First-principles data

Q: What does PET-OMAD-S (machine-learned potential) give for TaV2Nb3N6 [#189] (remark: without LO-TO splitting)?
A: The highest optical phonon frequency at Γ is 651 cm-1.

Q: What does DFT (r2SCAN) give for Ti2CN [#12]?
A: The calculated electronic band gap is 0.00 eV.

Q: What does DFT-PBEsol give for the (11-20) face of TiHfCN [#166] (6.3-Å-thick slab)?
A: The density of states N(E) averaged over approximately EF ± 0.2 eV is 0.460 states/eV per atom.

Task: estimate the MACE-MPA-0 (machine-learned potential) result for ordered NiGe0.5Si0.5 [#26].
Answer: K0 148 GPa

Q: What does DFT-PBE give for α-gallium oxide [#167]?
A: The calculated electronic band gap is 2.34 eV.
In the lab, it shows a band gap of 5.1 eV (α, corundum).

Q: What does optB86b-vdW give for Li_{i}^0 in lonsdaleite silicon (36-atom supercell, elemental reference states) (remark: doubtful: it includes the strain energy of another functional's geometry)?
A: The E_form is 0.24 eV.

Task: estimate the DFT (LDA) result for the (10-10) surface of wurtzite CdTe [P63mc] (8.1 Å film) (remark: doubtful: it includes the strain energy of another functional's geometry).
Answer: surface formation energy 0.29 J/m^2

Q: What does r2SCAN+rVV10 give for a two-dimensional crystal of Bi3SbTe6 [#6] (layer count 3) (remark: doubtful)?
A: The electron affinity χ is 4.48 eV.

Q: What does DFT-PBE give for a (11-20) surface slab of potassium yttrium tetrafluoride (KYF4) (thickness ≈ 8 Å, indices referred to the ordered cell, Cs substituted for the outermost K)?
A: The ionization potential is 7.36 eV.

Q: What does DFT (r2SCAN) give for zinc silicon arsenide (ZnSiAs2) [#160]?
A: The density of states N(E) averaged over approximately EF ± 0.4 eV is 0.127 states/eV per atom.

Task: estimate the DFT-PBE result for Bi_{Mo} in ordered W0.5Mo0.5S2 [#187] (1 out of 4) (remark: doubtful).
Answer: total spin moment per cell 0.000 μ_B and maximum local spin moment 0.000 μ_B

Task: estimate the HSE06@PBE result for the (110) surface of rock-salt LiCl [Fm-3m] (3.6 Å film).
Answer: electron affinity χ 1.56 eV

Task: estimate the MS2 result for In_{Al}^0 in InGa2AlP4 [#38] (32-atom supercell, elemental reference states) (remark: doubtful: it includes the strain energy of another functional's geometry).
Answer: E_form 1.12 eV

Task: estimate the DFT (r2SCAN) result for V_{Ag}^0 in delafossite silver aluminate [#166] (simulation box of 28 atoms).
Answer: avg. 1NN radial relaxation around the defect (+ outward, − inward) 0.039 angstrom and maximum change in position of a host atom 0.048 angstrom

Q: What does r2SCAN+D3(BJ) give for V_{Se}^0 (site 1 of 8) in ordered In0.125Ga0.875Se [#156] (simulation box of 48 atoms)?
A: The calculated widest gap in the density of states around EF is 0.455 eV and the calculated occupied-unoccupied gap is 0.455 eV.

Task: estimate the optB86b-vdW result for the (001) face of rock-salt lutetium bismuthide (12.3-Å-thick slab).
Answer: density of states N(E) averaged over approximately EF ± 0.2 eV 0.155 states/eV per atom